Compound	Symmetry	System	Functional	Relative enthalpy ΔH vs. the P42/mnm polymorph [meV/atom]
CS<sub>2</sub>	Cmce, no. 64	at 2 GPa	RPA@r2SCAN	-18.64
S	P4<sub>1</sub>2<sub>1</sub>2, no. 92	at 4 GPa	rev-vdW-DF2	7.15